Simulation summary

At the r2SCAN+SOC level, ordered Mg₀.₂Cd₀.₆Zn₀.₂S₀.₆Se₀.₄ (space group P1, no. 1) (P1 order with 45% unlike pairs) (remark: doubtful: it includes the strain energy of another functional's geometry) shows an energy per atom referenced to the Cm-ordered phase with 37% unlike pairs of -7.996 meV/atom.